Calculated properties

rock-salt titanium mononitride (Fm-3m), neutral native N interstitial (N_i), 32-atom cell, N-rich | r2SCAN meta-GGA | E_f: 4.7 eV